crystal & system & functional & remark & result \\
\hline
aqueous cleavage of the Si-Si bond of Si(AsH2)(SiH3)(OH)-SiH3 (a cluster model of silicon with arsenic) by HF & 3 further explicit waters, etchant at 1 mol/L, an alternative to the lowest path found, associative path & r²SCAN-D4/SMD//B3LYP-D4 & this method missed its lab check & effective activation Gibbs energy at 25 °C (maximum rise above the lowest preceding minimum, reactants included) 96.6 kJ/mol \\
gaseous ReH4 & name: rhenium tetrahydride & binary-encounter-Bethe (BEB) theory on Hartree-Fock orbitals with an ωB97M-V threshold & not checked against measurements; Hartree-Fock's electronic state may differ from DFT's & maximum total electron-impact ionization cross section 7.42 Å²; electron energy at the ionization cross section maximum 66 eV \\
InGaZnO4 in the amorphous phase & O atom (bonded to 1 In and 2 Ga; 3.13 Å from the defect) at an O vacancy (charge +2; the missing O was bonded to 2 Ga and 1 Zn; nearest metals Ga at 1.6 Å, Zn at 1.9 Å, Zn at 2.5 Å, Ga at 2.8 Å and Zn at 3.1 Å) & r2SCAN meta-GGA & such values missed their lab check; a learned potential made the glass; includes a lasting rearrangement of the glass & ¹⁷O quadrupolar coupling constant C_Q 5.42 MHz; electric field gradient asymmetry parameter 0.49 \\
H-passivated Si(100)-2×1 surface made up of H–Si–Si–H dimers & band of the symmetric Al-C stretch of CH3 bonded to Al (mixed with the rock of CH3 bonded to Al; one mode per cell) at the reacting site after the step Si-H* + AlMe3 → Si-AlMe2* + CH4, 1.2 nm² cell & r²SCAN+rVV10 & not checked against measurements; this method's intensities are noisy on Si and Ge, and weak ones by twofold or more; the product may have lower forms & per-cell infrared absorption intensity for light polarized normal to the surface 13 km/mol \\
gas-phase reaction HfCl2 → HfCl + Cl & - & ωB97M-V//PBE0-D3(BJ) & not checked against measurements; spin-contaminated; spin-orbit coupling is treated only roughly & bond dissociation enthalpy at 298 K 518.3 kJ/mol; reaction Gibbs energy, ΔrG, at T = 298 K and p = 1 bar 483 kJ/mol; reaction Gibbs energy, ΔrG, at T = 500 K and p = 1 bar 458 kJ/mol; reaction Gibbs energy, ΔrG, at T = 700 K and p = 1 bar 433 kJ/mol \\
amorphous In-Ga-Zn oxide (In:Ga:Zn = 1:2:1) & O atom (bonded to 1 In and 2 Ga; 2.57 Å from the defect) at an O vacancy holding two H (charge 0; as two H on metals; the missing O was bonded to 1 In, 2 Ga and 1 Zn; nearest metals Zn at 1.9 Å, Ga at 2.0 Å, In at 2.2 Å, Ga at 3.0 Å and Ga at 3.2 Å) & LAK on r²SCAN geometries & such values missed their lab check; a learned potential made the glass; includes a lasting rearrangement of the glass & ¹⁷O quadrupolar coupling constant C_Q 4.64 MHz \\
a free-standing (110) film of 6 cation layers cut from tetragonal (P42/nmc) HfO2 & indexed on a 3.6 × 3.6 × 5.2 Å cell, with 1 HF taken up on each face per 26 Å² cell & PBEsol on r²SCAN+rVV10 geometries & not checked against measurements; it may have no barrier to the lower form; sensitive to the arrangement of H; only metastable & magnitude of the vacuum-level offset between the two faces 0.02 eV \\
low-cristobalite SiO2(101) with surface Si–CH3 species at an areal density of 4.9 nm⁻² & surface C atom (bonded to 3 H, and to C of the adsorbate; 1.6 Å above the adsorbate-free surface's top heavy atom) beside reacted CO2 (turned into C2H3O2 (with CH3 from the slab, on Si)), coverage 0.61 per nm² & PBEsol ΔSCF on r²SCAN+rVV10 geometries & its lab check passed, but had no case like this; other products may be lower & C 1s BE (vs. E_vac of the adsorbate-free surface, one-point calibration to experiment) 290.53 eV \\
vacant O site near the boundary between non-crystalline SiO2 and non-crystalline InGaZnO4 (model 2) & 1.2 Å into the amorphous InGaZnO4 from interface 1 & HISS & one site in one model; the glass itself may hold the carrier; the defect moves or rebonds away from this site; a nearby site is lower; a lower structure may be missing; the same calculation in HSE06 missed its lab check & defect level (+2/0) above EV of a-InGaZnO4 3.53 eV \\
reaction of surface-bound Si3H8 with one bromine adatom to yield SiH3SiH2SiH2 and HBr, both adsorbed, on the Si-terminated (210) face of TiSi (b axis shortest, a axis longest) & - & rev-vdW-DF2 & not checked against measurements; an adsorbate has partly split & reaction energy E_rxn, non-interacting separate adsorbates 0.93 eV \\
the reaction RuO4* → RuO3* + O* on Al-terminated RuAl(100) precovered with 6.5 CH3 per nm² & 1.07 nm² cell & r²SCAN+rVV10//rev-vdW-DF2 & the same calculation in rev-vdW-DF2 missed its lab check on clean surfaces' barriers; the surface itself rearranges; the layer rearranges into a higher form than its reference, and a lower one may exist; the barrier may be too high, as the path starts above the reactants' lowest state; the saddle has no imaginary mode on a rigid slab & activation energy (Ea) relative to the adsorbed reactant state 1.29 eV \\
gaseous MoCl4(NEt2)⁻ & triplet, anion of: tetrachloro(diethylamido)molybdenum & ωB97X-D3(BJ) & - & charge on the Mo atom from Hirshfeld population analysis (HPA) 0.56 e; least positive Hirshfeld partial charge among the chlorine atoms -0.36 e; most positive Cl net atomic charge by Hirshfeld partitioning -0.33 e; NEt2 ligand charge (Hirshfeld) -0.19 e; Hirshfeld spin population on the Mo atom 1.68; lowest Hirshfeld spin population on a single Cl atom 0.06 \\